Simulation summary

WRh3 [P63/mmc]; PBEsol + Boltzmann transport (remark: the same calculation in r2SCAN missed its lab check); phonon-limited resistivity at 373 K (along a): 25.9 μΩ cm; phonon-limited resistivity at 373 K (along c): 21.5 μΩ cm; phonon-limited resistivity at 373 K (averaged over directions): 24.2 μΩ cm